Computed values

Within r2SCAN+rVV10, the etch step *RuCl3 + *Cl → RuCl4(g) (the Ru is an adatom, and takes Cl from the terrace) on RuAl(110) with 6.0 Cl per nm² on its terrace (in-plane supercell area: 1.00 nm2) (remark: r2SCAN+rVV10's magnetism here may be an artefact; the saddle may be that of another motion) is found to have a TS Bader partial charge on the reacting Al atom of 2.17 e and a TS Bader partial charge on the reacting Cl atom of -0.70 e.

the reaction HI* → H* + I* on Ru(0001) precovered with 6.9 CH3 per nm² (1.02 nm² cell) was studied in rev-vdW-DF2 (remark: this method missed its lab check on clean surfaces' barriers; the saddle has no imaginary mode on a rigid slab; any barrier to entering the layer is left out; the saddle is mainly another motion than the bond's breaking), where its E_TS − E(gas-phase reactant) equals 0.02 eV.

A Si dangling bond (backed by three Si, a model of the Pb1 centre) with added O (charge 0; spin moment 1 μB; 0.6 Å into the Si from the interface; nearest its centre are O at 0.8 Å, Si at 0.8 Å and Si at 2.3 Å) in a stack of SiO2/Si(001) was studied in PBEsol on HSE06 geometries (remark: atoms' shifts narrowly missed their lab check; one small model of the interface; the defect has rebonded away from its first site), where its defect-induced initial-state Si 2p core-level shift for one atom 3.6 Å from the defect center equals -0.01 eV, its defect-induced initial-state O 1s core-level shift for one atom 3.7 Å from the defect center equals -0.01 eV, its change in Si 2p binding energy on introducing the defect (initial-state model, single atom, lower in value of 2 kinds of site 3.8 Å from the defect centre) equals -0.18 eV, its defect-induced initial-state Si 2p binding-energy shift for one atom 3.8 Å from the defect center (higher-valued of 2 site types at that distance) equals 0.02 eV, its defect-induced initial-state O 1s core-level shift for one atom 3.8 Å from the defect center equals 0.05 eV and its defect-induced initial-state Si 2p core-level shift for one atom 3.9 Å from the defect center equals -0.15 eV.

Within r2SCAN+rVV10, the band of the symmetric Mo-O stretch of O bonded to two Hf and Mo (one mode per cell) at the reacting site after the step O-H* + O-MoO2Cl* → (O)2MoO2* + HCl (earlier: MoO2Cl2 binds at O-H and loses Cl as HCl) on hydroxylated m-HfO2(001) surface at a bridging OH coverage of 7.6 nm⁻² (slab model with a cell area of 1.1 nm²) (remark: the product may have lower forms) is found to have an average bond length for the stretching mode of 1.955 Å, a Cartesian harmonic force constant k coupling the two atoms along their bond of 12.2 eV/Å² and a portion of the band attributable to the stated motion of 53 %.

A Ta_In center in InAl3P4 (P-43m) (alloy with an ordered atomic arrangement) was studied in DD-RSH-CAM, where its ZPL for capture of a valence-band hole (initial charge state 0) equals 1.30 eV, its lattice relaxation energy for hole capture by the 0 charge state equals 0.16 eV, its ⟨ħω⟩ (h⁺ capture, initial q = 0) equals 45 meV, its lower bound on the HR factor for hole capture at charge 0 equals 3.5, its classical activation barrier to radiationless hole capture at a centre of charge 0 equals 2.05 eV and its peak emission energy E_em for hole capture at charge 0 (if radiative) equals 1.14 eV.

gaseous Pd(NH2)(hfac) (name: amido(hexafluoroacetylacetonato)palladium) was studied in G0W0@ωB97X-D3(BJ)//ωB97X-D3(BJ) (remark: not checked against measurements), where its E_B of occupied level 13 (numbered from the HOMO, degenerate levels grouped) equals 16.1 eV, its E_B of occupied level 14 (numbered from the HOMO, degenerate levels grouped) equals 16.1 eV, its E_B of occupied level 15 (numbered from the HOMO, degenerate levels grouped) equals 16.4 eV, its E_B of occupied level 16 (numbered from the HOMO, degenerate levels grouped) equals 16.8 eV, its E_B of occupied level 17 (numbered from the HOMO, degenerate levels grouped) equals 17.1 eV and its E_B of occupied level 18 (numbered from the HOMO, degenerate levels grouped) equals 17.1 eV.

Within HISS, a regular O atom (as a self-trapping site) near the interface of amorphous HfO2 on amorphous InGaZn4O7 (3.7 Å into the amorphous HfO2 from interface 1, at a site bonded to 2 Hf) (remark: one site in one model; the same calculation in HSE06 missed its lab check) is found to have a +2/0 trap level above the valence band edge of amorphous InGaZn4O7 of 1.63 eV.

GaAs(110) slab, initially bare, with F surface coverage of 8.9 atoms per square nanometre (in-plane supercell area: 1.35 nm2) was studied in r2SCAN+rVV10 (remark: a rebuilt layer, which a real surface needn't reach; from a provisional projection), where its average ICOHP(F–Ga) (added F bound to 2 Ga, one or more of which sit over 0.6 Å above it) equals -4.32 eV and its average ICOBI-derived bond order between added F and its bonded Ga neighbors (2 in all, at least one more than 0.6 Å above it) equals 0.39.

The band of the Si-O stretch of OH bonded to Si (mixed with the bend of OH bonded to Si; motion of the slab's own bonds; the lower in wavenumber of 2 such; one mode per cell) at the reacting site after the step O-H* + SiCl4 → O-SiCl3* + HCl on amorphous SiO2 surface model (OH coverage = 4.1 nm⁻²) (slab model with a cell area of 1.5 nm²) was studied in r2SCAN+rVV10 (remark: such values missed their lab check in r2SCAN+rVV10; one small patch, and a learned potential made the glass; the product may have lower forms), where its harm. freq. equals 902 1/cm.

The recoil ejection of F from the surface of F-bearing amorphous Al2O3, rearranged (F sitting 1.58 Å below the top atom, 2-fold coordinated to substrate Al, kicked straight out along the normal, lateral cell area 1.11 nm², 0 K) was studied in DFT (r2SCAN) (remark: not checked against measurements; a learned potential made the glass), where its neutral F removal energy at frozen geometry equals 7.66 eV.

Within HSE06 (relaxed in HSE06), interstitial hydrogen in amorphous indium titanium oxide (In:Ti = 5:1) (site-averaged, Fermi level at the conduction band minimum (n-type limit), ½H2 reference) (remark: a learned potential made the glass; not checked against measurements; single trapped electrons weren't searched, and may be lower in hybrids; some of its traps are shallow in r2SCAN, and may ionise in a larger cell) is found to have a ΔE_f (charge -1) of 0.39 eV.

the gas-phase reaction Ru(acac)2(CO)2 + C6H5OH → Ru(OC6H5)(acac)(CO)2 + Hacac (second reactant: a molecular model of a phenolic hydroxyl; surface modeled: an oxidised carbon mask, or a resist; Hacac: acetylacetone (enol), acac: acetylacetonate) was studied in r2SCAN-D4//ωB97X-D3(BJ) (remark: not checked against measurements; the saddle lies below the separated products), where its enthalpy of the singlet transition state relative to the separated reactants at 298 K equals 1.1 kJ mol⁻¹.

Within r2SCAN + a Boltzmann size-effect model, Pd2In (Pnma) (J ⟂ [010] within the (001) surface plane, single crystal, Fuchs-Sondheimer-type diffuse surfaces with p = 0) (remark: not checked against measurements; its bulk resistivity comes from a calculation that missed its lab check) is found to have a thin-film resistivity at 295 K and 5 nm thickness of 56.8 μΩ-cm, a thin-film resistivity at 295 K and 10 nm thickness of 40.6 μΩ-cm and a thin-film resistivity at 295 K and 20 nm thickness of 31.7 μΩ-cm.

Within r2SCAN ΔSCF, the O atom (of those within 4 Å) whose 1s level changes most at interstitial H (charge -1) in amorphous In-Ga-O with In:Ga = 1:2 (remark: not checked against measurements; a learned potential made the glass; some sites include a lasting rearrangement of the glass; most sites probably have a lower form) is found to have a 1-sigma scatter of the oxygen 1s core-electron binding energy shift (ΔCEBE) across 32 sites of 0.52 eV.

Within rev-vdW-DF2, arsenic atom replacing tungsten in a free-standing 2H-WSe2 monolayer (remark: a lower bound, as the guest's own compounds aren't counted; not checked against measurements) is found to have a defect formation energy in the neutral charge state, W-rich limit, elemental solid As reference of 4.21 eV and a defect formation energy in the neutral charge state, Se-rich limit, elemental solid As reference of 2.73 eV.

Within harmonic transition-state theory on RPBE//rev-vdW-DF2, HfHF* dissociation to HfF* + H* on the HfN(100) surface exposing both Hf and N is found to have a log10 k_f(200 °C) in s⁻¹ of -0.4, a log10 k_f(300 °C) in s⁻¹ of 2.0, a log10 k_f(400 °C) in s⁻¹ of 3.7 and a log10 of the site-normalized backward rate constant in s⁻¹ at unit coverages, 300 °C of 5.5.